Computed values

Formula; Symmetry; experiment; Method; Result
MoRb2As2O9; P-1, #2; -; r2SCAN; "electronic dielectric constant 2.89; ionic dielectric constant ε_ion 5.95; refr. index 1.70; birefringence Δn 0.147; sub-bandgap reflectance 0.067; electronic part of the polarisability (α_el) 22.0 Å³ per formula unit"
Cd2RuC6N6; P-31m, #162; -; HSE06; "electronic dielectric constant 3.44; refr. index 1.85; birefringence Δn 0.125; sub-bandgap reflectance 0.090; electronic part of the polarisability (α_el) 24.8 Å³ per formula unit"
rubidium tungsten oxide Rb2W2O7; P21/c, #14; -; r2SCAN; "electronic dielectric constant 3.73; ionic dielectric constant ε_ion 10.2; refr. index 1.93; birefringence Δn 0.242; sub-bandgap reflectance 0.101; electronic part of the polarisability (α_el) 19.4 Å³ per formula unit"
Co-1212 (CoCu2YSr2O7); -; -; HSE06; "electronic dielectric constant 4.50; refr. index 2.12; birefringence Δn 0.042; sub-bandgap reflectance 0.129; electronic part of the polarisability (α_el) 21.5 Å³ per formula unit"
SiO2; Fd-3m, #227; "refractive index 1.479 (high cristobalite (cubic), at 589 nm); SiO2 (amorphous): electronic permittivity 2.15 (high-frequency dielectric constant); SiO2 (quartz, P3121): size of the birefringence 0.009 (approximate value)"; HSE06; "electronic dielectric constant 1.98; refr. index 1.41; birefringence Δn 0.000; sub-bandgap reflectance 0.029; electronic part of the polarisability (α_el) 2.98 Å³ per formula unit"
YCu3O6H6Cl3; P-3m1, #164; -; HSE06; "electronic dielectric constant 3.25; refr. index 1.80; birefringence Δn 0.010; sub-bandgap reflectance 0.082; electronic part of the polarisability (α_el) 22.7 Å³ per formula unit"
MgSeO3·2H2O; P21/c, #14; -; r2SCAN; "electronic dielectric constant 2.69; ionic dielectric constant ε_ion 3.17; refr. index 1.64; birefringence Δn 0.062; sub-bandgap reflectance 0.059; electronic part of the polarisability (α_el) 9.16 Å³ per formula unit"
orthorhombic MgSiN2; -; -; r2SCAN; "electronic dielectric constant 4.08; ionic dielectric constant ε_ion 4.24; refr. index 2.02; birefringence Δn 0.030; sub-bandgap reflectance 0.114; electronic part of the polarisability (α_el) 5.13 Å³ per formula unit"